First-principles data

formula, space group, case, method, result
rubidium dibromoiodide, R3̄m, +1.2% axial strain in the [0001] direction, LDA, V/N 48.8 Å3/atom
HfIn₂SiO₇, Cm, +1.6% axial strain in the [001] direction, DD-r²SCANH, computed VBM–CBM gap 5.73 eV
NiVPt₂Ge₂, P4̄m2, -, MACE-MPA-0 (machine-learned potential), elastic tensor component C11 190.0 GPa; elastic tensor component C12 135.2 GPa; elastic tensor component C13 131.5 GPa; elastic tensor component C33 270.8 GPa; elastic tensor component C44 -93.35 GPa
SiSSe, P2₁/c, +2% axial strain in the [001] direction, rMS-RPBEl, electron effective mass m* 0.77 m_0
Sn₂LaKO₆, I4̄2m, biaxially strained by -2% in the (001) plane, r2SCAN, electron effective mass m* 0.34 m_0
Ta2MoGe2Si4, C2, at 6 GPa, PBEsol, V/N 14.1 Å3/atom
ordered CdSe₀.₅S₀.₅, Pmc2₁, -, AM05, electron effective mass m* 0.09 m_0
Hg3ZnSTe3, R3m, +3.6% shear strain between [11-20] and [0001], PBEsol, strain energy 1.214 meV atom⁻¹; τ_shear 0.370 GPa